First-principles data

YBiSbO4Br [No. 139]
functional: PET-OMat-S (machine-learned potential)
lowest optical phonon frequency at Γ (imaginary shown as negative): 58.22 cm^-1

WMo2 [No. 69], biaxially strained by -0.75% in the (001) plane
functional: DFT-PBE
lowest optical phonon frequency at Γ (imaginary shown as negative): 126.5 cm^-1

Al2CO (aluminum monoxycarbide) [No. 160], in the Ga2CO lattice
functional: SevenNet-l3i5 (machine-learned potential)
lowest optical phonon frequency at Γ (imaginary shown as negative): 182.4 cm^-1

ZnIn2S4 (zinc indium sulfide) [No. 82]
functional: DFT-PBEsol
lowest optical phonon frequency at Γ (imaginary shown as negative): 81.32 cm^-1

HfNiGe [F-43m], +2% biaxial strain in the (001) plane, other dimensions held
functional: DFT-PBE
lowest optical phonon frequency at Γ (imaginary shown as negative): 172.6 cm^-1

Al3As2Sb [No. 156], under uniaxial strain of -1.5% in the [0001] direction
functional: PET-MAD-S 1.6 (machine-learned potential)
lowest optical phonon frequency at Γ (imaginary shown as negative): 53.34 cm^-1

ScInAl2N4 [No. 10]
functional: DFT-PBEsol
lowest optical phonon frequency at Γ (imaginary shown as negative): 151.9 cm^-1
relative permittivity εr (electronic contribution, averaged over directions): 7.635

Sn2SSe [P4/mmm], on the lattice of Cd2SSe
functional: DFT (LDA)
lowest optical phonon frequency at Γ (imaginary shown as negative): 47.21 cm^-1

LiBaAs [No. 187], biaxially strained by -1.2% in the (0001) plane
functional: DFT-PBE
lowest optical phonon frequency at Γ (imaginary shown as negative): 79.06 cm^-1

MnB2 (manganese diboride) [No. 191], in the TiB2 lattice
functional: MACE-MPA-0 (machine-learned potential)
lowest optical phonon frequency at Γ (imaginary shown as negative): 294.1 cm^-1

hcp zinc, under uniaxial strain of -1% in the [0001] direction
functional: DFT-PBEsol
lowest optical phonon frequency at Γ (imaginary shown as negative): 79.56 cm^-1

W2Mo2Ge3Si5 [No. 6]
functional: PET-MAD-S 1.6 (machine-learned potential)
lowest optical phonon frequency at Γ (imaginary shown as negative): 136.2 cm^-1

Ti2Ag [No. 139]
functional: DFT (LDA)
lowest optical phonon frequency at Γ (imaginary shown as negative): 132.8 cm^-1

Ta4CN [No. 149]
functional: PET-OMat-S (machine-learned potential)
lowest optical phonon frequency at Γ (imaginary shown as negative): 79.25 cm^-1

InGa2P3 [I-4m2], -3.6% uniaxial strain along [100]
functional: DFT-PBEsol
lowest optical phonon frequency at Γ (imaginary shown as negative): 69.08 cm^-1

VMoC [No. 156]
functional: SevenNet-l3i5 (machine-learned potential)
lowest optical phonon frequency at Γ (imaginary shown as negative): 173.4 cm^-1

NaBaTiBiO6 [F-43m]
functional: SevenNet-0 (machine-learned potential)
lowest optical phonon frequency at Γ (imaginary shown as negative): -82.62 cm^-1

ε-indium sulfide
functional: MACE-MPA-0 (machine-learned potential)
lowest optical phonon frequency at Γ (imaginary shown as negative): 57.47 cm^-1

MoWN2 [No. 123]
functional: SevenNet-l3i5 (machine-learned potential)
lowest optical phonon frequency at Γ (imaginary shown as negative): -342.3 cm^-1

TaSiGe2 [No. 115]
functional: DFT-PBEsol
lowest optical phonon frequency at Γ (imaginary shown as negative): -31.44 cm^-1

VW3 [No. 65], biaxially strained by +1.6% in the (010) plane
functional: PET-OMAD-S (machine-learned potential)
lowest optical phonon frequency at Γ (imaginary shown as negative): 87.19 cm^-1

NbTi3Si4 [No. 47]
functional: DFT-PBEsol
lowest optical phonon frequency at Γ (imaginary shown as negative): 28.98 cm^-1

Al2NP [No. 156]
functional: DFT-PBE
lowest optical phonon frequency at Γ (imaginary shown as negative): 148.7 cm^-1

ZnGeN2 [R3m], -1.6% biaxial strain in the (0001) plane
functional: PW91
lowest optical phonon frequency at Γ (imaginary shown as negative): 112.5 cm^-1

GeHfCSn [No. 156]
functional: MACE-MPA-0 (machine-learned potential)
lowest optical phonon frequency at Γ (imaginary shown as negative): -45.32 cm^-1

Ba2LiGaO4 [P4/mmm]
functional: SevenNet-0 (machine-learned potential)
lowest optical phonon frequency at Γ (imaginary shown as negative): 78.84 cm^-1

r-boron nitride
functional: rev-vdW-DF2
lowest optical phonon frequency at Γ (imaginary shown as negative): 742.3 cm^-1

Pd4GeSi [No. 59]
functional: MACE-MPA-0 (machine-learned potential)
lowest optical phonon frequency at Γ (imaginary shown as negative): -94.14 cm^-1

SrZrO2Te [No. 123]
functional: r²SCAN+D3(BJ)
lowest optical phonon frequency at Γ (imaginary shown as negative): -171.4 cm^-1

CrNiTi2O6 [No. 146]
functional: PET-OMat-S (machine-learned potential)
remark: not the ground state
lowest optical phonon frequency at Γ (imaginary shown as negative): -123.7 cm^-1

NaLuO2 [I41/amd], +2.25% biaxial strain in the (001) plane
functional: DFT-PBE
lowest optical phonon frequency at Γ (imaginary shown as negative): 94.12 cm^-1
relative permittivity εr (electronic contribution, averaged over directions): 3.663
n∞ (orientational average): 1.914
ne − no: 0.010

TaWAs2 [No. 25], biaxially strained by -2.4% in the (100) plane
functional: DFT-PBEsol
lowest optical phonon frequency at Γ (imaginary shown as negative): 73.02 cm^-1